{"formula": "orthorhombic ordered MgTe0.75S0.25", "sg": "Pmn21", "case": "(010) slab, Mg-terminated, with Te beneath, from the bulk band edges", "xc": "HSE06", "EA [eV]": 3.05}
{"formula": "monoclinic Bi2CaO4", "sg": "C2/m", "case": "(20-1) slab, BiO-terminated, with O beneath, from the bulk band edges", "xc": "r2SCAN", "EA [eV]": 3.16}
{"formula": "triclinic Ga2Zn3CdAg2S8", "sg": "P1", "case": "(010) slab, Zn2S-terminated, with S beneath, from the bulk band edges", "xc": "HSE06", "EA [eV]": 4.08}
{"formula": "monoclinic C9H10AgNO3", "sg": "P21", "case": "(001) slab, terminated by 2 H, with O beneath, from the bulk band edges", "xc": "HSE06", "EA [eV]": 1.40}